AuPtTi6 (Pm-3) / HISS / DOS within ~0.4 eV of E_F 0.732 states/eV per atom
Si4Y3Zn2 (C2/m), neutral yttrium-on-zinc antisite, 27-atom supercell / vdW-DF / DOS within ~0.4 eV of E_F 0.361 states/eV per atom
HfN5Ti5 (C2/m), zirconium incorporated on the hafnium sublattice, 1 out of 4 / DFT (PBEsol) / DOS within ~0.4 eV of E_F 0.469 states/eV per atom
CaSc2Pd2 (P4/mbm) / DFT-LDA / DOS within ~0.4 eV of E_F 0.863 states/eV per atom
PtRh2Y5 (Fmmm), neutral platinum-on-rhodium antisite, 32-atom supercell / HSE06 hybrid DFT / DOS within ~0.4 eV of E_F 0.648 states/eV per atom
D022 Pd3Ta (I4/mmm), molybdenum incorporated on the palladium sublattice (site 1 of 2), 1 out of 27 / HSE06 hybrid DFT / DOS within ~0.4 eV of E_F 0.332 states/eV per atom
C5Hf2Nb2Ti (R3m), tungsten incorporated on the titanium sublattice, 1 out of 4 / optB88-vdW / DOS within ~0.4 eV of E_F 0.295 states/eV per atom
Hf3In2Ir2PdZn (Amm2) / WC / DOS within ~0.4 eV of E_F 0.488 states/eV per atom